B1 NaCl: calculated and measured properties

Electronic dielectric constant
- calculated, DFT-r2SCAN: 2.41
- calculated, DFT-HSE06: 2.38
- calculated, DFT (LDA): 2.674
- calculated, DFT-PBE: 2.485
- calculated, r2SCAN0: 2.34
- calculated, revPBE+D3: 2.48
- calculated, BLYP: 2.43
- calculated, PBE+D3(BJ): 2.531
- calculated, PBE0: 2.37
- calculated, DFT-PBEsol: 2.568
- calculated, r2SCAN+D3(BJ)-ATM: 2.437
- calculated, r2SCAN, on the r2SCAN+rVV10 structure: 2.43
- calculated, RPBE: 2.36
- calculated, r2SCAN with independent particles and HSE06's gap, on the r2SCAN structure: 2.51
- measured: 2.25 (cubic)
- measured: 2.32
- measured: 2.2

Cohesive energy
- calculated, diffusion Monte Carlo on cohesion (with LDA's fixed nodes): 3.33 eV/atom
- calculated, DFT-PBE: 3.1 eV/atom
- calculated, DFT-r2SCAN: 3.28 eV/atom
- calculated, the RPA on formation and cohesion (on r2SCAN's orbitals): 3.23 eV/atom
- calculated, diffusion Monte Carlo, on the r2SCAN structure: 3.35 eV/atom
- calculated, r2SCAN+rVV10: 3.37 eV/atom
- calculated, AFQMC on cohesion (with the RPA's size correction): 3.38 eV/atom
- calculated, RPA, on the r2SCAN structure: 3.23 eV/atom
- calculated, AFQMC, on the r2SCAN structure: 3.38 eV/atom
- measured: 153 kcal/mol, or 3.32 eV per atom (six-coordinate structure)
- measured: 3.2 eV per atom (rock-salt, relative to neutral atoms, per NaCl formula unit)

Longitudinal speed of sound
- calculated, revTPSS: 4.54 km/s
- calculated, DFT-r2SCAN: 4.79 km/s
- calculated, vdW-DF2: 4.76 km/s
- calculated, BEEF-vdW: 4.61 km/s
- calculated, DFT-PBE: 4.513 km/s
- calculated, revPBE: 4.29 km/s
- calculated, LAK: 5.02 km/s
- calculated, revPBE+D3: 4.67 km/s
- calculated, AM05: 4.4 km/s
- calculated, DFT (LDA): 4.86 km/s
- calculated, r2SCAN+D4: 4.82 km/s
- calculated, r2SCAN+rVV10: 4.88 km/s
- calculated, DFT-PBEsol: 4.589 km/s
- calculated, vdW-DF3-opt2: 4.74 km/s
- measured: 4.53 km/s (298 K)
- measured: 4.55 km/s (halite, isotropic polycrystal average)
- measured: 4.5 km/s (halite, isotropic polycrystal average)